First-principles data

compound  symmetry  theory  result  measured
Sc2Ti3Si3  P63/mcm  GGA-PBE  formation energy per atom -0.64 eV/atom  -
Rb<sub>2</sub>MnCl<sub>2</sub>F<sub>4</sub>  I4/mmm  r²SCAN+U  net spin moment 0.00 μB/atom  -
K<sub>2</sub>NaGaP<sub>2</sub>  Ibam  HSE06  calculated energy band gap 2.16 eV  -
MgCoNiGa  P4/nmm  r²SCAN  mean atomic volume 12.3 Å^3/atom  -
FeB-type YNi  -  r²SCAN  density ρ 6.10 g/cm³; signed distance to the hull of all other phases (positive above) -44 meV per atom; energy of cohesion 4.76 eV/atom; total DOS at the Fermi energy 0.70 per eV per atom  -
CdMoTeO<sub>6</sub>  P-42<sub>1</sub>m  HSE06  calculated smallest direct gap 4.40 eV  band gap 3.59 eV (tetragonal)
Tl<sub>5</sub>Mo<sub>6</sub>Te<sub>9</sub>  Pm  r²SCAN  formation energy per atom -0.28 eV/atom  -
ScSbO<sub>3</sub>  R-3  r²SCAN+D4  net spin moment 0.00 μB/atom  -